Calculations on Fe2Pt7 (P-31m) (+1.5% axial strain in the [0001] direction) with GGA-PBEsol yield a DOS near EF (about ±0.2 eV) of 0.943 states/eV per atom, a spin polarization around the Fermi energy of -23.67 %, a maximum site-projected spin moment of 3.098 μB, an element-resolved orbital moment for the most magnetic element of 0.078 μB, a strain energy of 2.996 meV atom⁻¹ and a uniaxial tensile stress (negative in compression) of 4.264 GPa.